Computed values

Task: estimate the HSE03+SOC result for LuNi2Si2 in I4/mmm (+2% uniaxial strain along [100]).
Answer: cell volume per atom 14.5 A^3/atom

Task: estimate the hybrid DFT (HSE06) result for monoclinic GdOSi in C2/m, #12 (-1% uniaxial strain along [11-20]).
Answer: theoretical VBM–CBM gap 1.09 eV

Task: estimate the optB86b-vdW result for orthorhombic V₂TiMoS₈ (vanadium titanium molybdenum sulfide) in Pmm2, #25.
Answer: magnetic moment per atom 0.10 Bohr magnetons per atom

Q: What does PET-OMat-S (machine-learned potential) give for monoclinic AcK₂SbTe₄ in P2/m, #10?
A: The ΔEf is -1.00 eV atom⁻¹.